First-principles data

formula, case, functional, remark, result
"fluorinated anatase TiO2(101), with 5.2 terminal F and 5.2 bridging F per nm²", "recoil ejection of O from the surface, kick along the outward normal to the O atom, which has 3 O-Ti bonds to the surface and lies 1.99 Å below the highest atom, 1.16 nm² cell at 0 K, one trajectory after a recoil of 11.64 eV", r2SCAN molecular dynamics, -, m(O) within the atomic spheres at t = 4.6 fs 0.00 Bohr magnetons; m(O) within the atomic spheres at t = 9.59 fs 0.00 Bohr magnetons; m(O) within the atomic spheres at t = 14.62 fs 0.00 Bohr magnetons; m(O) within the atomic spheres at t = 22.68 fs 0.99 Bohr magnetons; m(O) within the atomic spheres at t = 32.88 fs 1.23 Bohr magnetons; m(O) within the atomic spheres at t = 43.87 fs 1.33 Bohr magnetons
adsorbate-free amorphous Al2O3, "recoil ejection of O from the surface, outermost O atom with 2 O-Al bonds to the surface, 11.21 eV recoil along the outward surface normal, 1.11 nm² cell, 0 K, single trajectory", r2SCAN molecular dynamics, a learned potential made the glass, m(O) within the atomic spheres at t = 4.73 fs 0.00 Bohr magnetons; m(O) within the atomic spheres at t = 10.04 fs 0.00 Bohr magnetons; m(O) within the atomic spheres at t = 15.4 fs 0.41 Bohr magnetons; m(O) within the atomic spheres at t = 23.35 fs 1.14 Bohr magnetons; m(O) within the atomic spheres at t = 32.5 fs 1.24 Bohr magnetons; m(O) within the atomic spheres at t = 44.69 fs 1.32 Bohr magnetons